Formula	Space group	Case	Method	Remark	Result
KZnLaH6	P3m1	+4.5% shear strain between [0001] and [1-100]	GW (G0W0@PBE)	-	calculated lowest direct band-gap energy E_dir 3.408 eV
CdHgZn3Te5	Cm	-	Stillinger-Weber (force field)	without LO-TO splitting	maximum zone-center phonon frequency (no LO-TO splitting) 269 cm⁻¹
TaNbCN	P3m1	-1.2% uniaxial strain along [0001]	PET-OMat-S (machine-learned potential)	-	strain energy 3.372 meV/atom; uniaxial stress (+ tensile, − compressive) -8.174 GPa
LiLaZn4Ge4	P4mm	-	MACE-MPA-0 (machine-learned potential)	without LO-TO splitting	maximum zone-center phonon frequency (no LO-TO splitting) 224 cm⁻¹